Calculated properties

With rev-vdW-DF2, we obtain for AlH3(N(CH3)3) adsorbed on Ir(111) precovered with 11.6 F per nm² (1.03 nm² of surface per periodic cell) (remark: it may split as it lands) a shortest bond from adsorbate Al to surface Ir of 2.47 Å, a shortest bond from adsorbate H to surface Ir of 1.64 Å, a Al-N bond length within the adsorbate of 1.92 Å, a C-N bond length within the adsorbate of 1.50 Å and a Al-H bond length within the adsorbate of 1.92 Å.

Calculations on Al(C$_{2}$H$_{5}$)F adsorbed on the Al/Ir termination of IrAl(110) with rev-vdW-DF2 yield a shortest bond from adsorbate Al to surface Ir of 2.56 Å, a shortest bond from adsorbate Al to surface Al of 2.72 Å, a shortest bond from adsorbate F to surface Al of 1.91 Å, a Al-C bond length within the adsorbate of 1.96 Å, a C-H bond length within the adsorbate of 1.10 Å and a C-C bond length within the adsorbate of 1.53 Å.